## Al$_{31}$WO$_{48}$ (space group R3, no. 146)
r²SCAN results
calculated energy gap: 2.6 eV

## Ca$_{6}$HfO$_{8}$ (space group Fm$\bar{3}$m, no. 225)
HSE06 results
calculated energy gap: 5.8 eV